- SnGe3(SeO3)8 (P-1), (011) surface: r²SCAN+rVV10 ionization potential (IP) 7.26 eV
- CrTa2O8 (Pnma), (100) surface, no spin: r²SCAN ionization potential (IP) 7.82 eV
- monoclinic Ba1 S1 Se1 Sn1 (P21/c), (010) surface: r²SCAN+rVV10 ionization potential (IP) 3.81 eV
- orthorhombic Bi4 Cu4 S9 (Pnma), (100) surface: r²SCAN ionization potential (IP) 4.75 eV